First-principles data

crystal, case, theory, remark, result
HCN* → CH* + N* on Ru(0001) precovered with 7.9 F/nm², supercell area of 1.02 nm², r2SCAN+rVV10//rev-vdW-DF2, "the same calculation in rev-vdW-DF2 missed its lab check on clean surfaces' barriers; the layer rearranges into a higher form than its reference, and a lower one may exist; the barrier may be too low, as DFT didn't follow the whole path", "activation energy from the adsorbed reactant 0.87 eV; reverse reaction barrier with respect to separately adsorbed products 2.27 eV; transition-state destabilization relative to the clean surface, both energies referenced to the gas (positive = less stable) 1.00 eV"
the reaction CCHCCHO* → CCHO* + CHC* on Mo(321), -, rev-vdW-DF2, this method missed its lab check, activation energy from the adsorbed reactant 0.50 eV